## 4H-SiC(0001) with each surface Si atom singly terminated by hydrogen, band of the rock of CH3 bonded to N (mixed with the antisymmetric N-C stretch of CH3 bonded to N; the 2nd highest in wavenumber of 3 such; 4 modes per cell) at the reacting site after the step Si-H* + Hf(NMe2)4 → Si-Hf(NMe2)3* + HNMe2, A_cell = 1.0 nm²
r²SCAN+rVV10 results
remark: the product may have lower forms
participation of the named motion in the band: 62 %

## niobium trialuminide (NbAl3) in I4/mmm, tI8 D0₂₂, shear loading on (010) toward [100], all other stresses relaxed
DFT (r2SCAN) results
volumetric strain at a shear strain of 1.4%: 0.0 %
volumetric strain at a shear strain of 3.5%: 0.1 %
volumetric strain at a shear strain of 7%: 0.5 %
volumetric strain at a shear strain of 10.5%: 1.2 %
volumetric strain at a shear strain of 14%: 2.2 %
volumetric strain at a shear strain of 17.5%: 3.3 %

## hydroxylated α-cristobalite SiO2(101) (single silanols, 4.9 OH/nm²), Cl atom (in Cl3HMoO2; bonded to Mo; accepting 2 H bonds from O; one of 2 alike) of the adsorbed product of the step O-MoCl4* + H2O2 → O-MoCl3(OOH)* + HCl (earlier: MoCl5 binds at O-H and loses Cl as HCl), adsorbate coverage of 0.61 per nm²
HSE06 ΔSCF on r²SCAN+rVV10 geometries results
remark: not checked against measurements; the product may have lower forms
Cl 2p3/2 binding energy minus that of Cl bonded to H in gaseous HCl: -2.72 eV

## H interstitial near the a-SiO2/β-Ga2O3(-201) interface, 5.9 Å into the amorphous SiO2 from interface 2, bonded to 1 O at charge +1, bonded to 1 Si at charge -1, Fermi level at the VBM of β-Ga2O3, against H2 molecules
hybrid DFT (HSE06) results
remark: one site in one model; its depth differs with its charge; not checked against measurements
formation energy (q = +1): -2.80 eV

## HCO* on C2H5-precovered Ru(0001), 5.9 C2H5 nm⁻², lateral cell area: 1.02 nm²
rev-vdW-DF2 results
remark: the layer rearranges into a higher form than its reference, and a lower one may exist; an adsorbed state may be short-lived
shortest C–Ru bond length between adsorbate and surface: 2.05 Å
shortest O–Ru bond length between adsorbate and surface: 2.10 Å
adsorbate C–H bond length: 1.11 Å
adsorbate C–O bond length: 1.31 Å

## dangling bond on a germanium atom with two Ge and one O nearest neighbors, in the vicinity of the Al2O3/Ge(001) interface, 0.9 Å into the Ge from interface 1, the upper (001) face of Ge against Al2O3, total charge 0, reaction: Ge• + H2 → Ge-H + H
DFT (r2SCAN) results
remark: one path at one site in one model; not checked against measurements
asymptotic reaction energy (separated reactants to separated products): 1.55 eV

## NbP in I41md, free-standing 1.09 nm thick (112) film, 10 atomic layers, unlike faces with the top one Nb-terminated, with 3.4 H atoms/nm² adsorbed in an ordered layer on the top face, 300 K, current along [1-10]
DFT (r2SCAN) results
remark: not checked against measurements; magnetic here, unlike the bulk, perhaps spuriously; functionals differ widely on its moments
ballistic Landauer conductance per width: 2.74 G₀/nm
Sharvin conductance per unit area: 0.194 ×10¹⁵ S/m²
per-area ballistic conductance ratio (G/A)/(G/A)_bulk: 2.93
electrical conductivity normalized to the bulk value for the same constant relaxation time: 1.16
G↑/(G↑ + G↓) in the ballistic limit (↑ = majority spin): 58 %
fraction of the adsorbate-free film's ballistic conductance along the same lattice direction: 1.12

## La:HfO2, monoclinic P21/c, with 12.5% of the cations replaced by La filling adjacent cation planes one by one perpendicular to the polar-phase a axis, and compensating vacancies on 3.12% of the O sites, no applied stress or strain, modeled with a Hf28La4O62 cell
DFT (LDA) results
remark: not checked against measurements
average ion-clamped dielectric constant ε∞: 4.94

## heavily Ge-doped AlN (P6₃mc) at a doping level of 6.7×10²⁰ cm⁻³ (1.39% of Al replaced), periodic charge-neutral doping, pristine r2SCAN lattice constants, SOC not included
LAK on r²SCAN geometries results
remark: not checked against measurements
calculated mean energy of the minority-spin in-gap impurity band above the valence band maximum: 5.14 eV
calculated offset from the valence band maximum to the lower edge of the minority-spin in-gap dopant band: 4.93 eV
calculated energy above Ev of the top of the minority-spin impurity band in the band gap: 5.21 eV
occupancy of the minority-spin in-gap impurity band: 0.0 %
Ge character of the minority-spin in-gap impurity band: 34 %
contribution of the atoms neighboring Ge to the minority-spin in-gap impurity band: 45 %

## Si-O bond breaking by H3PO4(aq) in SiO2 modeled as a Si(OH)2F-OSi(OH)3 cluster, associative attack at 1 molar etchant, with 3 more water molecules included explicitly
r²SCAN-D4/SMD//B3LYP-D4 results
remark: this method missed its lab check
G_rel of the reactant complex (RC) at 25 °C, with the infinitely separated reactants set to zero: -7.7 kJ/mol
relative Gibbs energy of intermediate 1 (adduct, 25 °C, separated reactants = 0): 10.5 kJ/mol

## BCl3 adsorbed on GaN(10-10), with one F on each top Ga and one H on each top N, coverage 1.01 per nm², reacted: split into BFCl2 (with F from the surface, unbound) and Cl (on Ga), 1 B-Cl bond opened
rev-vdW-DF2//r²SCAN+rVV10 results
remark: not checked against measurements; other products may be lower
E_ads for reactive adsorption from the gas phase (negative if exothermic): -1.24 eV

## perovskite (SrTiO3)_8 containing 1 Sr-site Ca and 1 Ti-site Hf, single stress-free SQS cell, P1
r²SCAN+rVV10 results
remark: not checked against measurements
avg. bond distance for Sr: 2.713 Å
shortest nearest-neighbour bond length at Sr sites: 2.519 Å
effective CN of Sr atoms: 10.6
maximum displacement of strontium atoms from their ideal sites: 0.11 Å
avg. bond distance for Ca: 2.612 Å
shortest nearest-neighbour bond length at Ca sites: 2.411 Å

## pristine (111) facet of Pd, ordered monolayer of the amine C12H27N (R-NH2 → RNH2*, R = dodecyl)
r²SCAN+rVV10 on rev-vdW-DF2 geometries results
remark: this kind of calculation missed its lab check; r2SCAN+rVV10's magnetism here may be an artefact
surface density that minimises the energy per adsorbed molecule (3.81, 4.36 and 5.09 compared): 3.81 molecules/nm²

## diamond cubic silicon in Fd-3m, substitutional Au neighboring substitutional In, charge +1, spin 1/2, about Cs symmetry, nucleus: Si with 4 Si at 2.33 to 2.36 Å, 6.19 Å from the atom with the most spin, mean of 2 alike
PBEsol on HSE06 geometries results
remark: the isotropic part lacks core polarization
²⁹Si a_iso: -6.21 MHz
b(²⁹Si) (A∥ = a + 2b): -3.29 MHz

## amorphous gallium-zinc oxide (1:2 Ga:Zn), O atom (neighbours Ga at 1.83 Å (which has 4 O), Ga at 1.95 Å (5 O), Zn at 2.14 Å (4 O), Zn at 2.37 Å (5 O); 2.97 Å from the defect) at an O vacancy (charge +2; the missing O was bonded to 2 Ga and 1 Zn; nearest metals Zn at 2.8 Å, Ga at 2.9 Å, Ga at 3.0 Å, Zn at 3.0 Å and Ga at 3.3 Å)
r²SCAN with half a core hole results
remark: such values missed their lab check; a learned potential made the glass; includes a lasting rearrangement of the glass
ΔE_onset (O K-edge XAS, relative to the same atom without the defect): 0.23 eV
O K-edge XAS centroid shift vs. the same atom in the defect-free structure: -0.20 eV

## gas-phase dissociative electron attachment e⁻ + Fe(chd)(CO)3 → Fe(CO)3⁻ + chd, chd: 1,3-cyclohexadiene
ωB97M-V//ωB97X-D3(BJ) results
remark: not checked against measurements; the double hybrid and the other functionals disagree; a ground state's spin is unsure
thermodynamic threshold energy at 0 K: 1.00 eV